Calculated properties

optB88-vdW run on Ta3W2Mo (Pm) finished: DOS within ~0.4 eV of EF = 0.750 states/eV per atom
PBEsol run on Ag10CuAu3 (Pm) finished: DOS within ~0.4 eV of EF = 0.262 states/eV per atom, ΔE_mix vs. R-3m Ag5Cu2 and R-3m Ag5Au2 = -6.883 meV atom⁻¹
rMS-RPBEl run on ZrRhCuSi2 (I-4m2) finished: DOS within ~0.4 eV of EF = 0.477 states/eV per atom
HSEsol run on TaWS3Se (Pm) finished: DOS within ~0.4 eV of EF = 0.309 states/eV per atom